Calculated properties

Calculations on the W(110)/w-Al0.75Y0.25N(0001)/W(110) capacitor in short circuit (8 cation planes thick, ordered alloy with zigzag chains of the rarer cation, bcc W strained to fit the film, single domain, at the interface that the polarization points away from) with r2SCAN+rVV10 (remark: not checked against measurements; the electrode is strained by up to 5.4%; an interface reacted) yield a 2D density of N(film)···W(electrode) close contacts of 20.1 per nm², a shortest N(film)–W(electrode) distance of 2.04 Å, an average N–W contact length (N in the film, W in the electrode) of 2.33 Å, a 2D density of Al(film)···W(electrode) close contacts of 20.1 per nm², a shortest Al(film)–W(electrode) distance of 2.67 Å and an average Al–W contact length (Al in the film, W in the electrode) of 3.01 Å.